amorphous form of InGaZnO₄, O atom (bonded to 1 In and 2 Zn; 3.64 Å from the defect) at an O vacancy holding one H (charge -1; as H on metal; the missing O was bonded to 2 Ga and 2 Zn; nearest metals Zn at 2.0 Å, Ga at 2.0 Å, Zn at 2.0 Å, Ga at 2.4 Å and Zn at 3.3 Å)
functional: HSE06 on r2SCAN geometries
remark: such values missed their lab check; a learned potential made the glass; metals trap two of the electrons, and in HSE06 such forms are almost never as stable as charge +1
NQCC C_Q for ¹⁷O: 5.50 MHz